At the r2SCAN meta-GGA level, Al-site Zr in Ta2AlC (P63/mmc, no. 194) (remark: not checked against measurements) shows a solution energy of Zr relative to bulk Zr and bulk Al of 0.82 eV.
According to rev-vdW-DF2, the band of the antisymmetric Ru-C stretch of C bonded to two C and four Ru (mixed with the antisymmetric Ru-C stretch of CH bonded to two C and two Ru; one mode per cell) at the reacting site after the step RuCp2 → C10H9Ru* + H* (RuCp2 dissociates at a C-H bond of a ring) on uncovered (0001) face of ruthenium (cell area 1.0 nm²) (remark: not checked against measurements; the product may have lower forms) has an integrated IR absorption intensity per cell, polarised along the surface normal of 2.9 km/mol.
According to RPBE//r2SCAN+rVV10, the reaction Co* + TiF4(g) → [1 Ti in Co's place, with 2 F adsorbed]* + CoF2(g) at a top Co atom (originally bonded to 5 O) on bare CoO(100) (1.42 nm² cell) (remark: not checked against measurements; its electronic state is in doubt) has a ΔE of the conversion reaction of 1.47 eV.
At the HISS + one-dimensional multiphonon theory with HSE06 coupling level, interstitial Ta in corundum (Al2O3) (N↑ − N↓ equivalent to 2 μB at q = -1 and 1 μB at q = -2, higher-lying local minimum at q = -2) (remark: one charge is never the lowest (negative U); the spin is unsure; other routes probably dominate; such values missed their lab check badly, and real capture can be far faster) shows an electron capture cross section by direct multiphonon emission at 300 K for the defect in charge state -1 of 1.7e-19 cm².
According to r2SCAN-D4/SMD//B3LYP-D4, F⁻-induced Ge-H bond rupture in the Ge(SiH3)3-H cluster of SiGe, with NH4⁺, in water (with 3 extra waters treated explicitly, 1 mol L⁻¹ preassembled etchant, direct pathway involving no adduct) (remark: this method missed its lab check; ωB97M-V's barriers for Ge and SiGe are far above those from measured etch rates) has a maximum Gibbs energy rise from the reactants or any minimum to a later transition state at 25 °C of 138.4 kJ mol⁻¹ and a log10 of the pseudo-first-order Eyring rate constant per bond in s⁻¹ at 25 °C and 1 mol/L preassociated etchant of -11.5.
At the r2SCAN meta-GGA level, an O atom (bonded to 1 Ga and 3 Zn; 3.30 Å from the defect) at an O vacancy (charge 0; the missing O was bonded to 4 Zn; nearest metals Zn at 1.6 Å, Zn at 1.7 Å, Zn at 1.7 Å, Zn at 2.0 Å and Zn at 3.1 Å) in amorphous Ga-Zn oxide (Ga:Zn = 1:5) (remark: not checked against measurements; a learned potential made the glass; with the core hole its sign may differ) shows an O 1s binding energy shift in the initial-state approximation, relative to the O mean in the pristine film of 0.72 eV and an initial-state O 1s core-level binding energy shift relative to the same atom in the defect-free structure of -0.10 eV.
According to r2SCAN with HSE06 band edges, interstitial Mn in GaAl7N8 (Cm, no. 8) (ordered alloy, under the most favorable growth conditions for the defect, Δμ_Mn = -0.39 eV relative to the elemental phase) (remark: a lower state may be missing; an unsure finite-size correction; not checked against measurements) has a defect formation energy of the +4 charge state for EF at the valence band edge of -0.29 eV and a defect formation energy of the +3 charge state for EF at the valence band edge of 0.19 eV.
At the r2SCAN+rVV10 level, SiH3(NiPr2) adsorbed on bare wurtzite-phase ZnO(10-10) (molecularly adsorbed at 0.75 per nm²) (remark: not checked against measurements; at best metastable, as a reacted form is lower in r2SCAN+rVV10) shows an E_ads (negative for stable adsorption) of -1.49 eV.
At the DD-PBE0 + transition-state theory with r2SCAN prefactors level, interstitial H in amorphous In2O3 (in cells of 150 atoms) (sample #3, 150 atoms) (remark: a learned potential made the glass; the activation energy is too high, to judge by measurements on In-Ga-Zn oxides) shows a log10 diffusion coefficient (cm²/s) of the defect with charge +1 at T = 100 °C of -17.6, a log10 diffusion coefficient (cm²/s) of the defect with charge +1 at T = 200 °C of -14.4, a log10 diffusion coefficient (cm²/s) of the defect with charge +1 at T = 300 °C of -12.4 and a log10 diffusion coefficient (cm²/s) of the defect with charge +1 at T = 400 °C of -11.0.
At the DD-PBE0 on HSE06 geometries level, interstitial Ir in α-quartz SiO2 (charge +2, spin 1/2, about C1 symmetry, nucleus: Si with 4 O at 1.58 to 1.68 Å, 2.94 Å from the atom with the most spin) shows a spin density integrated over the atom's Voronoi cell of 0.000 electrons.
At the HSE06 on r2SCAN geometries level, an O atom (bonded to 3 In and 1 Ga; 2.91 Å from the defect) at an O vacancy holding two H (charge 0; as two H on metals; the missing O was bonded to 3 In and 1 Ga; nearest metals Ga at 2.1 Å, In at 2.2 Å, In at 2.2 Å, In at 2.3 Å and In at 3.6 Å) in a-InGaO (In:Ga = 3:1) (remark: such values missed their lab check; a learned potential made the glass) shows a ¹⁷O C_Q of 1.47 MHz.
At the LAK on r2SCAN geometries level, an O atom (bonded to 2 Ga and 1 Zn at 1.87 to 1.93 Å) in a-InGaZnO (In:Ga:Zn = 1:4:1) (melt-quench model no. 3, without defects) (remark: such values missed their lab check; a learned potential made the glass; the sign means little, as η is near 1) shows a ¹⁷O C_Q of 4.21 MHz.
At the r2SCAN meta-GGA level, the complex formed by Ga-site Mn and Ga-site Si in hexagonal GaN (charge +1, Cs symmetry, local vibrational mode: the 7th highest of 8, in a phonon gap) (remark: its lab check passed, but had no case like this) shows a ²⁸Si→³⁰Si isotope shift of the harmonic frequency for the defect's Si atom of -5.4 cm^-1.
According to rev-vdW-DF2, the reaction POF3* → PF3* + O* on Rh(100) (remark: this method missed its lab check) has a transition-state energy relative to the adsorbed reactant of 0.15 eV and a TS energy vs. gas-phase reactant of -0.68 eV.
According to HSE06 hybrid DFT, Hf-site Cd in monoclinic HfO2 (P21/c, no. 14) (charge -1, spin 1/2, about C1 symmetry, nucleus: Hf with 7 O at 2.04 to 2.25 Å, 2.13 Å from the atom with the most spin) (remark: this charge is never the stable one; the isotropic part lacks core polarization) has an isotropic component of the ¹⁷⁷Hf hyperfine tensor of -17.4 MHz and a dipolar ¹⁷⁷Hf hyperfine coupling constant T (A∥ = a_iso + 2T) of -0.76 MHz.
At the optB88-vdW on rev-vdW-DF2 geometries level, an ordered monolayer of the thiol C11H22S (R-SH → RS* + ½ H2, R = undec-10-enyl) on clean Cu(100) single-crystal surface (4.51 molecules per square nanometre, with 2 in the computational cell) (remark: this kind of calculation missed its lab check; without the metal adatoms that real thiolates bind; such changes were mostly too negative; noisy by about 0.05 eV) shows a work function shift ΔΦ on coating of -1.52 eV.
At the RPBE level, CsCl-prototype NiAl as a perfect lattice (tensile strain along the normal of (112), 0 K, laterally clamped with no shear, minimum cell that admits no slip) (remark: not checked against measurements) shows an ideal strength in tension, taken as the highest normal stress of 23.6 GPa.
According to ωB97M-V//ωB97X-D3(BJ), the gas-phase dissociative ionization e⁻ + Mo(C2Me2)(CO)5 → Mo(C2Me2)(CO)4 + CO⁺ + 2 e⁻ (C2Me2: 2-butyne) (remark: not checked against measurements) has a 0 K thermochemical threshold energy of 15.05 eV.
According to DD-PBE0 on HSE06 geometries, the complex formed by O-site C and Ga-site Mg in monoclinic Ga2O3 (charge 0, spin 1/2, on the O site with 3 Ga at a mean 1.91 Å and the Ga site with 6 O at a mean 2.00 Å, about C1 symmetry, nucleus: Mg with 5 O at 1.98 to 2.10 Å, part of the defect, 2.74 Å from the atom with the most spin) has a magnesium-25 quadrupole coupling constant eQV_zz/h of 13.4 MHz and a spin density integrated over the atom's Voronoi cell of 0.031 electrons.
At the r2SCAN+rVV10 level, the band of the antisymmetric deformation of CH3 bonded to Ir (mixed with the antisymmetric deformation of CH3 bonded to Ga; 2 modes per cell) at the reacting site after the step GaMe3 → GaMe2* + Me* on bare Ir(111) (1.0 nm² cell) (remark: the product may have lower forms) shows a proportion of the band due to the named motion of 67 %.
According to r2SCAN+rVV10//rev-vdW-DF2, ScCl3 adsorbed on Sc/Si-terminated ScSi(010) (axes c < a < b) (remark: the same calculation in rev-vdW-DF2 missed its lab check on binding energies) has a harmonic free energy of adsorption at 10 Pa and 200 °C of -2.85 eV, a harmonic free energy of adsorption at 10 Pa and 300 °C of -2.58 eV and a harmonic free energy of adsorption at 10 Pa and 400 °C of -2.31 eV.
According to r2SCAN+rVV10, Ge(111)-Cl surface with 1.6 nm⁻² of additional adsorbed Cl on top of one Cl per top Ge atom (1.25 nm² surface cell) (remark: a rebuilt layer, which a real surface needn't reach; from a provisional projection) has a baseline mean ICOHP per surviving Ge–Ge back bond, prior to modification, surface Ge that goes on to bond 1 added Cl of -5.23 eV and an avg. ICOHP (Ge–Ge back bonds, intact), after modification, surface Ge bound to 1 added Cl of -5.42 eV.
According to PBEsol on r2SCAN geometries, Ge on Nb's site in NbN (P-6m2) (rich limits set by the pure elements or spontaneous vacancies, ignoring other compounds) (remark: not checked against measurements) has a heat of solution of bulk germanium at the Nb-rich limit of 4.37 eV and a heat of solution of bulk germanium at the N-rich limit of 1.71 eV.
According to DD-r2SCAN, interstitial C next to interstitial F in 4H-SiC (P63mc) (in its lowest form at each charge) (remark: the spin is unsure; not checked against measurements) has a relaxation volume in charge state -1 with the Fermi level at the valence band maximum of 17.5 Å^3, a defect relaxation volume in charge state -1 at EF = E_CBM of 17.0 Å^3, a dΔE_f/dε for (001) in-plane biaxial strain (positive in tension), q = -1, εF = 0 at the VBM of -481 meV/%, a lowest slope of formation energy vs. tensile strain among defect orientations, uniaxial stress along [100], charge -1, Fermi level at the valence band maximum of -298 meV/% and a strain coefficient of the formation energy (tension positive) for uniaxial loading along [100] with free lateral relaxation, most positive over orientations, charge -1, Fermi level at EV of -139 meV/%.